{"compound": "CdSiPAs", "space_group": "I212121", "method": "MACE-MPA-0 (machine-learned potential)", "formation energy [eV/atom]": -0.17}
{"compound": "Sc3Se2SF3", "space_group": "R32", "method": "PBEsol", "formation energy [eV/atom]": -2.61}
{"compound": "In3PAs2", "space_group": "I-4m2", "method": "MS0", "formation energy [eV/atom]": -0.26}
{"compound": "HfPbSe3Te", "space_group": "P3m1", "method": "vdW-DF3-opt1", "formation energy [eV/atom]": -0.59}
{"compound": "SrCaMgS3", "space_group": "C2/c", "method": "WC", "formation energy [eV/atom]": -1.92}
{"compound": "Sc2TeSeH2", "space_group": "P-6m2", "method": "PBEsol", "formation energy [eV/atom]": -1.18}
{"compound": "Zr4Cu3In", "space_group": "P4/mmm", "method": "r2SCAN", "formation energy [eV/atom]": -0.13}
{"compound": "ZnSc2SSe3", "space_group": "P1", "method": "HSE06", "formation energy [eV/atom]": -1.44}